| Compound | Symmetry | Case | Functional | Remark | Result |
|---|---|---|---|---|---|
| oxygen interstitial defect in a-In-Ga-O, In/Ga = 1/1 | - | site whose q = 0 relaxed structure is a peroxide, cation distances 1.93 Å (Ga) and 1.94 Å (Ga) for one O, 1.98 Å (Ga) and 2.15 Å (In) for the other | DFT (r2SCAN) | a learned potential made the glass; not checked against measurements, and a related check on crystals missed; a single hole may be bound too weakly; one site in one model; includes a lasting rearrangement of the glass | correlation energy U 0.26 eV |
| Sb-doped 3C-SiC (F-43m) with 3.7% of the Si sites substituted (1.8×10²¹ cm⁻³) | - | periodic dopants in charge state q = 0, undoped lattice parameters from r2SCAN, w/o SOC | LAK on r²SCAN geometries | the same calculation in HSE06 missed its lab check | calculated doping-induced band gap change between the host-like band edges -0.086 eV |
| MoO$_2$Cl* on Si-terminated Mo$_3$Si(110) | - | - | rev-vdW-DF2 | this method missed its lab check on binding energies | harmonic Gibbs free energy of adsorption at 10 Pa and 200 °C -2.82 eV; harmonic Gibbs free energy of adsorption at 10 Pa and 300 °C -2.52 eV; harmonic Gibbs free energy of adsorption at 10 Pa and 400 °C -2.22 eV |
| InAuLi$_2$ | F$\bar{4}$3m | (111) single crystal, in-plane transport perpendicular to [10$\bar{1}$], fully diffuse surface scattering (p = 0) | r²SCAN + a Boltzmann size-effect model | not checked against measurements; its bulk resistivity comes from a calculation that missed its lab check | resistivity of a 5 nm wide square wire at 295 K 27.5 μΩ cm; resistivity of a 10 nm wide square wire at 295 K 18.1 μΩ cm; resistivity of a 20 nm wide square wire at 295 K 13.3 μΩ cm |